First-principles data

Formula & Symmetry & System & Functional & Mean lateral strain ε_lat [%] \\
\hline
4H-SiC & P63mc & -2% uniaxial strain along [11-20] & PBEsol & 0.304 \\